DFT results

PBEsol (partly with r²SCAN force constants) + T-matrix and Boltzmann transport gives Ba$_{\mathrm{In}}$ in indium gallium zinc oxide (ZnInGaO$_{4}$) [R3m] (ordered model, q = -1, n$_{def}$ = 1×10²⁰ cm⁻³, without phonon-carrier scattering) (remark: the same calculation in r2SCAN missed its lab check on dopants that give free carriers; the defect's scattering is probably a little low; the real, disordered material conducts heat much less well) an in-plane (⊥ c) lattice thermal conductivity at 300 K of 20.3 W/(m K) and a lattice thermal conductivity along the c axis at 300 K of 14.0 W/(m K). HSE06 (partly with r²SCAN force constants) + T-matrix and Boltzmann transport gives S$_{\mathrm{O}}$ in monoclinic gallium(III) oxide (off-site S on a threefold O site with two octahedral Ga neighbors, q = +2, 1×10²⁰ cm⁻³ defects, no phonon scattering by free carriers, averaged over crystal directions) (remark: the same calculation in r2SCAN missed its lab check on dopants that give free carriers; the defect's scattering is probably a little low) a phonon thermal conductivity at 300 K with mean free paths limited to 20 nm by boundary scattering of 4.70 W/(m K), a phonon thermal conductivity at 300 K with mean free paths limited to 100 nm by boundary scattering of 7.15 W/(m K) and a phonon thermal conductivity at 300 K with mean free paths limited to 1000 nm by boundary scattering of 10.7 W/(m K). PBEsol (partly with r²SCAN force constants) + T-matrix and Boltzmann transport predicts that Mo$_{\mathrm{Al}}$ in aluminum antimonide (AlSb) [F$\bar{4}$3m] (defect charge +1, spin moment 2 μ$_{B}$, concentration 1·10²⁰ cm⁻³, neglecting scattering by free electrons and holes) (remark: the same calculation in r2SCAN missed its lab check on dopants that give free carriers; leaves out scattering by the defect's spin or reorientation) has a lattice thermal conductivity κ$_{L}$ at 300 K in the mass-only approximation for defect scattering of 29.7 W/(m K). PBEsol (partly with r²SCAN force constants) + T-matrix and Boltzmann transport gives interstitial Zn in 4H-SiC [P63mc] (4H polytype, neutral, 1e20 defects/cm³, averaged over directions) (remark: the same calculation in r2SCAN missed its lab check; from a small supercell, whose images affect the defect strongly) a phonon thermal conductivity at 300 K with mean free paths limited to 20 nm by boundary scattering of 23.6 W/(m K), a phonon thermal conductivity at 300 K with mean free paths limited to 100 nm by boundary scattering of 47.8 W/(m K) and a phonon thermal conductivity at 300 K with mean free paths limited to 1000 nm by boundary scattering of 76.0 W/(m K). HSE06 (partly with r²SCAN force constants) + T-matrix and Boltzmann transport gives Co$_{\mathrm{In}}$ in bixbyite indium(III) oxide (S$_{6}$-symmetry In site, charge +1, N↑ − N↓ = 1, free carriers not scattering phonons, 1e20 cm⁻³ defects) (remark: the same calculation in r2SCAN missed its lab check on dopants that give free carriers; leaves out scattering by the defect's spin or reorientation; the change in the bonds probably reaches beyond the atoms calculated) a lattice thermal conductivity κ$_{L}$ at 300 K in the mass-only approximation for defect scattering of 12.5 W/(m K). PBEsol (partly with r²SCAN force constants) + T-matrix and Boltzmann transport predicts that Rh$_{\mathrm{Si}}$ in β-silicon nitride [P6$_{3}$/m] (charge state +1, free-carrier scattering neglected, directionally averaged) (remark: the same calculation in r2SCAN missed its lab check on dopants that give free carriers; the defect's scattering is probably a little low; may not be converged in the phonon mesh; this method makes the pure crystal's conductivity far too high) has a κ$_{L}$ at 300 K with 1 × 10¹⁷ defects/cm³ of 162 W/(m K), a κ$_{ph}$ (T = 300 K, n$_{def}$ = 1 × 10¹⁸ cm⁻³) of 154 W/(m K), a κ$_{ph}$ (T = 300 K, n$_{def}$ = 1 × 10¹⁹ cm⁻³) of 116 W/(m K) and a lattice thermal conductivity at 300 K for a defect concentration of 1 × 10²⁰ cm⁻³ of 52.2 W/(m K). PBEsol (partly with r²SCAN force constants) + T-matrix and Boltzmann transport predicts that Sb$_{\mathrm{Se}}$ in zincblende zinc selenide (q = -1, n$_{def}$ = 1 × 10²⁰ cm⁻³, no scattering by free carriers) (remark: the same calculation in r2SCAN missed its lab check on dopants that give free carriers; the defect's scattering is probably a little low; the change in the bonds probably reaches beyond the atoms calculated) has a lattice thermal conductivity at 300 K with defect scattering from force-constant changes only of 16.6 W/(m K).